DFT results

Ge(100)-(2×1) fully covered by OH–Ge–Ge–H dimers, all oriented the same way within the row, etch step (*Ge)2(*GeH)Ge(OH) + HF(g) + H2O(g) → (*Ge)2GeF(OH) + *GeH2 + H2O(g) (HF breaking the Ge-Ge dimer bond, with H2O as the proton's relay), the Ge atom with initial neighbours O 1.80 Å, Ge 2.44 Å, Ge 2.45 Å, Ge 2.51 Å, cleaving its 2.51 Å bond, 1.28 nm² slab cell; r²SCAN+rVV10; Ge-F distance at the transition state (a bond that the reaction forms): 2.17 Å; O-H distance at the transition state (a bond that the reaction forms): 1.39 Å; Ge-H distance at the transition state (a bond that the reaction forms): 2.30 Å; scissile F–H bond length in the transition structure: 1.02 Å; scissile O–H bond length in the transition structure: 1.00 Å; TS bond distance of the Ge–Ge bond cleaved in the reaction: 3.49 Å